Formula, Space group, System, Method, Computed band gap [eV]
FeCoPd2, I4/mmm, -, PBEsol+DMFT, 0.00
(100)-oriented MgCu2GeSe4 surface, I-42m, 8.6-Å-thick slab, HSE06, 1.63